r2SCAN on HSE06 geometries gives a defect pair of Sn incorporated on the Hf sublattice and S incorporated on the O sublattice (Sn<sub>Hf</sub>–S<sub>O</sub>) in baddeleyite-type HfO<sub>2</sub> (charge -1, spin 1/2, on the O site with 3 Hf at a mean 2.08 Å, about C1 symmetry, nucleus: O with 3 Hf at 2.07 to 2.12 Å, 5.01 Å from the atom with the most spin) (remark: this charge is never the stable one; in a test radical the isotropic part was over 25% off the all-electron value) a ¹⁷O A<sub>iso</sub> of -12.7 MHz and an A<sub>dip</sub>(¹⁷O) (A∥ = A<sub>iso</sub> + 2A_dip) of -3.80 MHz.

DFT-HSE06 gives a defect pair of Y incorporated on the Hf sublattice and Ti incorporated on the Hf sublattice (Y<sub>Hf</sub>–Ti<sub>Hf</sub>) in HfZrO<sub>4</sub> [Pc, No. 7] (polar orthorhombic phase, Hf and Zr in alternate (001) planes, charge 0, spin 1/2, about C1 symmetry, nucleus: O with 2 Hf at 2.06 to 2.13 Å and 1 Zr at 2.18 Å, 2.7 Å from the atom with the most spin) (remark: a lower, rearranged state exists) a ¹⁷O A<sub>iso</sub> of -6.34 MHz, an A<sub>dip</sub>(¹⁷O) (A∥ = A<sub>iso</sub> + 2A_dip) of -6.41 MHz, a quadrupolar coupling constant χ of oxygen-17 of 1.03 MHz, a η<sub>Q</sub> of 0.61, a net unpaired spin inside the atomic Voronoi polyhedron of 0.035 electrons and an integrated s spin density inside the atomic PAW sphere of 0.001 electrons.

DD-PBE0 on HSE06 geometries gives a defect pair of La incorporated on the Al sublattice and Ge incorporated on the Al sublattice (La<sub>Al</sub>–Ge<sub>Al</sub>) in α-Al<sub>2</sub>O<sub>3</sub> (charge +2, spin 1/2, about C1 symmetry, nucleus: O with 4 Al at 1.88 to 2.24 Å and 1 O at 2.09 Å, with the most spin) a ¹⁷O A<sub>iso</sub> of -65.3 MHz, an A<sub>dip</sub>(¹⁷O) (A∥ = A<sub>iso</sub> + 2A_dip) of -93.2 MHz, a quadrupolar coupling constant χ of oxygen-17 of -9.45 MHz and a net unpaired spin inside the atomic Voronoi polyhedron of 0.566 electrons.

PBEsol on HSE06 geometries gives Co incorporated on the Zr sublattice (Co<sub>Zr</sub>) in baddeleyite (ZrO<sub>2</sub>) (charge 0, spin 5/2, about C1 symmetry, nucleus: O with 1 Co at 2.07 Å and 3 Zr at 2.16 to 2.28 Å, 2.07 Å from the atom with the most spin) a ¹⁷O A<sub>iso</sub> of -8.79 MHz, an A<sub>dip</sub>(¹⁷O) (A∥ = A<sub>iso</sub> + 2A_dip) of -3.64 MHz, a quadrupolar coupling constant χ of oxygen-17 of -1.84 MHz and a net unpaired spin inside the atomic Voronoi polyhedron of 0.156 electrons.